Computed values

compound, system, theory, remark, minimum adsorbate–surface Cl–Mo distance [Å], longest Si-H bond length in the adsorbate [Å], r(Si–Cl) within the adsorbate [Å]
SiH3Cl adsorbed on Si-terminated Mo3Si(110) precovered with 17.7 Mo per nm², 1.35 nm² cell, rev-vdW-DF2, an adsorbed state may be short-lived; it may split as it lands, 2.54, 1.49, 2.15